Calculated properties

Q: What does GGA-PBE give for Ta4NbWCN5 in Pm (+1.5% uniaxial strain along [010])?
A: The unit-cell edge length a is 5.195 Å, the b lattice parameter is 2.957 Å, the c lattice constant is 9.097 Å, the mass density is 12.86 g/cm^3, the ⟨dNN⟩ is 2.079 Å and the minimum distance from W to its nearest neighbors is 2.011 Å.

Q: What does PBEsol+D3 give for an isolated sheet of cadmium iodide CdI2 (under an in-plane biaxial strain of +1.5%)?
A: The lowest optical phonon frequency at Γ (imaginary shown as negative) is 58.22 cm-1.

Q: What does r²SCAN give for cubic scandium palladium antimonide ScPdSb in #216 (lattice fixed to that of ScNiSb)?
A: The computed VBM–CBM gap is 0.40 eV.

Task: estimate the optB88-vdW result for monoclinic tin germanide Sn4Ge3 in #12 (remark: doubtful).
Answer: density of electronic states g(E) within roughly 0.2 eV on either side of the Fermi level 0.480 states/eV per atom